## m-HfO2 (111) slab in vacuum (P21/c, 6 cation layers), bare, 1 Al_Hf + 1 H_i per 49 Å² cell, dopants in the surface cation layer
one-shot HSE06 on r²SCAN+rVV10 orbitals and geometries results
remark: not checked against measurements
solution energy (taking up corundum and H2O and giving off monoclinic HfO2): 0.023 eV per Al